[PBEsol] Sr3Pt2O7 [C2/m]: DOS near E_F (about ±0.4 eV) = 0.227 states/eV per atom
[PBE] Mn3PdN [P-4m2]: DOS near E_F (about ±0.4 eV) = 0.697 states/eV per atom, maximum spin magnetic moment on a single atom = 3.110 Bohr magnetons
[PBE] MnCu7Sb4 [Amm2]: DOS near E_F (about ±0.4 eV) = 0.398 states/eV per atom, spin polarisation of the electronic states near the Fermi level = -15.54 %, maximum spin magnetic moment on a single atom = 3.157 Bohr magnetons
[PBE] Pt4GeSi3 [Cmc21, #36], +0.5% (001) biaxial strain: DOS near E_F (about ±0.4 eV) = 0.272 states/eV per atom, strain-induced change in total energy = 0.610 meV atom⁻¹, half-trace of the in-plane stress tensor (compression negative) = 1.230 GPa
[PBEsol] TaV4Si3 [I4/mcm, #140]: DOS near E_F (about ±0.4 eV) = 0.760 states/eV per atom
[WC] ThCoGa4 [Cmcm, #63], ε_[001] = -4.5%, uniaxial (remark: doubtful: the k-mesh, or the interpolation on it, may be too coarse): DOS near E_F (about ±0.4 eV) = 0.433 states/eV per atom
[PBEsol] Fe2SnSi [P-6m2]: DOS near E_F (about ±0.4 eV) = 0.912 states/eV per atom, spin polarisation of the electronic states near the Fermi level = -57.70 %, maximum spin magnetic moment on a single atom = 1.188 Bohr magnetons
[PBEsol] HfZr2SiSe8 [R3m, #160], external pressure of 4 GPa: DOS near E_F (about ±0.4 eV) = 0.423 states/eV per atom
[GFN1-xTB (tight binding)] Ti2NbMoS8 [C2/m, #12], +1% biaxial strain parallel to (100), zero out-of-plane strain: DOS near E_F (about ±0.4 eV) = 0.947 states/eV per atom
[PBE] In5Bi3 [I4/mcm, #140], external pressure of 4 GPa: DOS near E_F (about ±0.4 eV) = 0.488 states/eV per atom
[RPBE] PbHf3Se8 [Cmmm], +0.75% uniaxial strain along [010]: DOS near E_F (about ±0.4 eV) = 0.431 states/eV per atom
[r²SCAN] TaSiC2 [P3m1, #156], P3m1 site ordering, fraction of unlike pairs = 25% (remark: doubtful: the average over energy may be far from the value at the Fermi level itself, and can even change the other way): DOS near E_F (about ±0.4 eV) = 0.223 states/eV per atom
[LDA] Ta4SnSe10 [R3m, #160], -1.2% (0001) biaxial strain (remark: doubtful): DOS near E_F (about ±0.4 eV) = 0.646 states/eV per atom
[r2SCAN+D3(BJ)] HfNbCN [P21/m, #11]: DOS near E_F (about ±0.4 eV) = 0.315 states/eV per atom, energy relative to the R3m ordering = -8.194 meV atom⁻¹
[AM05] W2Mn3Si [P63/mmc, #194], ε_[0001] = -3.6%, uniaxial: DOS near E_F (about ±0.4 eV) = 1.115 states/eV per atom, spin polarisation of the electronic states near the Fermi level = 21.90 %, maximum spin magnetic moment on a single atom = 1.093 Bohr magnetons
[PBEsol] ReMoO6 [P4212], -3% biaxial strain in the (100) plane: DOS near E_F (about ±0.4 eV) = 0.150 states/eV per atom, half-trace of the in-plane stress tensor (compression negative) = -11.67 GPa